First-principles data

compound; system; theory; remark; result
hydroxylated α-cristobalite SiO₂(101) (single silanols, 4.9 OH/nm²); "reaction Ga-O-H* + SiH3(NiPr2) → Ga-O-SiH3* + HNiPr2 (next cycle's ligand exchange; following O-H* + GaMe3 → O-GaMe2* + CH4 and then O-GaMe2* + H2O → O-GaMe(OH)* + CH4 and then O-GaMe(OH)* + H2O → O-Ga(OH)2* + CH4; the grafted Ga is bonded to one O and one OH of the surface), 1.63 nm² cell"; r2SCAN+rVV10; "the reference surface relaxed to a lower form; the starting fragment isn't quite the equation's"; "final-state Si–O bond length (new bond) 1.63 Å; final-state H–O bond length (new bond) 0.96 Å"
non-crystalline Si₂N₂O with functional groups at areal densities of 1.7 nm⁻² (NH₂), 3.4 nm⁻² (OH) and 3.4 nm⁻² (NH); "etch step (*NH)(*O)Si(OH)2 + H2O(g) + H2O(g) → (*NH)Si(OH)3 + *OH + H2O(g) (H2O breaking the Si-O back bond, with a second H2O as the proton's relay; once the site has reacted with 1 H2O), at the Si that starts bonded to O at 1.62, O at 1.63, O at 1.66 and N at 1.71 Å, whose 1.66 Å bond breaks, 1.18 nm² cell"; r2SCAN+rVV10; "its edge-sharing tetrahedra may be unusually reactive; one patch of a glass that a learned potential made; one site of one small amorphous model; the surface is metastable, as it has a lower form"; "product Si-O bond length (new bond) 1.72 Å; product O-H bond length (new bond) 1.00 Å"